First-principles data

| Compound | Symmetry | Functional | Lightness (L*) | a* value | CIELAB yellow-blue coordinate b* | C*ab |
|---|---|---|---|---|---|---|
| Pt2Ag3Au3 | Immm | r2SCAN | 82 | 2 | 4 | 5 |
| Sc3AuSi3 | C2/m, #12 | r2SCAN | 74 | -1 | -1 | 1 |
| Ba2Mg6In3 | P-62m, #189 | r2SCAN | 77 | 1 | -6 | 6 |
| BaRhZn2 | Cmcm, #63 | r2SCAN | 80 | -1 | 3 | 3 |
| NdIrIn2 | Cmcm | r2SCAN | 77 | 3 | -1 | 3 |
| Y2Ru3Si | P63/mmc | r2SCAN | 81 | -1 | 2 | 2 |
| Pt12Zn3Ga | P4/mmm, #123 | r2SCAN | 85 | -5 | 2 | 5 |
| La6InSb | P4/mmm, #123 | r2SCAN | 84 | 1 | 8 | 9 |
| Mg7In2Ga2 | C2/m, #12 | r2SCAN | 92 | 0.00 | -1 | 1 |
| Y3Ge5 | P-62c, #190 | r2SCAN | 81 | -3 | 4 | 5 |
| Au2PoS | Cm, #8 | r²SCAN+rVV10 | 77 | -1 | 3 | 3 |
| InNb6Te3Se5 | P-6, #174 | r2SCAN | 72 | 1 | 1 | 2 |